With SevenNet-0 (machine-learned potential), we obtain for the yttrium scandium antimonide YSc2Sb3 (space group #139) (remark: without LO-TO splitting) a highest phonon wavenumber at q = 0 (without LO–TO splitting) of 161 cm^-1.

With PBEsol, we obtain for MnNi2Zn (space group I4/mmm) (remark: without LO-TO splitting) a highest phonon wavenumber at q = 0 (without LO–TO splitting) of 275 cm^-1.